Calculated properties

PBE gives a neutral missing lutetium atom (v_Lu) in Lu2FeAl3 [R-3m, no. 166] (24-atom supercell, elemental reference states) a defect formation energy of 2.21 eV. PBE predicts that neutral silicon on the tin site (Si_Sn) in SnSiS2Se2 [C2, no. 5] (biaxially strained by +3% in the (001) plane (tetragonal {110}), cell of 30 atoms, relative to the elemental phases) has a defect formation energy of -0.52 eV. MACE-MPA-0 (machine-learned potential) predicts that neutral interstitial hydrogen (H_i) in Pb2ZrTiO6 [Pm, no. 6] (30-atom supercell, elemental reference states) (remark: doubtful: it relaxed to a cell whose proportions differ from the given one's by over 8%) has a defect formation energy of -0.01 eV. PBE gives neutral sulfur on the aluminum site (S_Al) in GaAlS3 [P-1, no. 2] (30-atom supercell, elemental reference states) a defect formation energy of 4.82 eV. PBEsol gives a neutral Nb vacancy in NbWB4 [P-6m2] (48-atom cell, from the pure elements) (remark: doubtful: it includes the strain energy of another functional's geometry) a defect formation energy of 5.23 eV. LDA predicts that a neutral aluminum self-interstitial (Al_i) in AlSb (antimony-rich, 32 atoms/cell) has a defect formation energy of 2.83 eV. LDA predicts that a neutral Ni vacancy in TiNiSi4 [R-3m] (24-atom cell, from the pure elements) (remark: doubtful: it includes the strain energy of another functional's geometry) has a defect formation energy of 2.26 eV. PET-OMAD-S (machine-learned potential) gives neutral selenium on the sulfur site (Se_S) in Hf2SSe2Te [Pm, no. 6] (24-atom supercell, elemental reference states) (remark: doubtful: it includes the strain energy of another functional's geometry) a defect formation energy of 0.39 eV. SevenNet-0 (machine-learned potential) gives a neutral missing phosphorus atom (v_P) in In3PAsSb [Imm2, no. 44] (30-atom supercell, elemental reference states) a defect formation energy of 1.43 eV. MACE-MPA-0+D3(BJ) (machine-learned potential) predicts that neutral interstitial oxygen (O_i) in InAlPAs [R3m, no. 160] (28-atom supercell, elemental reference states) has a defect formation energy of -2.68 eV. r²SCAN gives a neutral missing selenium atom (v_Se) in a sheet of TaSn2S5Se (36-atom supercell, elemental reference states) (remark: doubtful: it includes the strain energy of another functional's geometry) a defect formation energy of 1.05 eV. RPBE+D3 predicts that a neutral O vacancy (next to 1 Ge) in Li2CdGeO4 [C2221] (32-atom cell, from the pure elements) (remark: doubtful: it includes the strain energy of another functional's geometry) has a defect formation energy of 3.25 eV. MACE-MPA-0 (machine-learned potential) gives a neutral missing oxygen atom (v_O) (site 1 of 4) in CdZn3O4 [P3m1, no. 156] (32-atom supercell, elemental reference states) a defect formation energy of 3.92 eV. MACE-MPA-0 (machine-learned potential) predicts that a neutral As vacancy (site 4 of 6) in GaB5As6 [Cm] (36-atom cell, from the pure elements) has a defect formation energy of 3.04 eV. MACE-MPA-0 (machine-learned potential) gives neutral interstitial lithium (Li_i) in α-quartz SiO2 [P3_221, no. 154] (oxygen-rich, 27 atoms/cell) a defect formation energy of -0.75 eV. optB88-vdW predicts that a neutral missing sulfur atom (v_S) (next to 3 Mo) in TaMo3S6Se2 [Imm2, no. 44] (24-atom supercell, elemental reference states) (remark: doubtful: it includes the strain energy of another functional's geometry) has a defect formation energy of 3.24 eV. PBEsol gives neutral lead on the calcium site (Pb_Ca) in CaPbTi2O6 [P4mm, no. 99] (40-atom supercell, elemental reference states) a defect formation energy of 4.04 eV. PBEsol predicts that a neutral Pt-on-Sb antisite in MnPtSb [F-43m] (24-atom cell, from the pure elements) has a defect formation energy of 1.71 eV. MACE-MPA-0 (machine-learned potential) predicts that a neutral Ga-on-In antisite in CuPt-ordered InGaAs2 [R3m] (28-atom cell, from the pure elements) has a defect formation energy of -0.26 eV. PBE+D3(BJ) gives a neutral missing germanium atom (v_Ge) (site 2 of 2) in SiGe2N4 [P2_1/m, no. 11] (28-atom supercell, elemental reference states) (remark: doubtful: it includes the strain energy of another functional's geometry) a defect formation energy of 9.29 eV. r²SCAN predicts that a neutral Ag vacancy in cubic Ag2O [Pn-3m] (24-atom cell, Ag-rich) (remark: doubtful: it includes the strain energy of another functional's geometry) has a defect formation energy of 0.75 eV. r²SCAN gives a neutral missing phosphorus atom (v_P) in NbP [I4_1md, no. 109] (phosphorus-rich, 36 atoms/cell) (remark: doubtful) a defect formation energy of 4.20 eV. PBE predicts that a neutral As-on-Ga antisite in Ga4As3N [P-43m] (32-atom cell, from the pure elements) has a defect formation energy of 0.94 eV. PBE gives a neutral Te-on-Mo antisite in WMoTe4 [P-6m2] (24-atom cell, from the pure elements) (remark: doubtful: it includes the strain energy of another functional's geometry) a defect formation energy of 3.92 eV.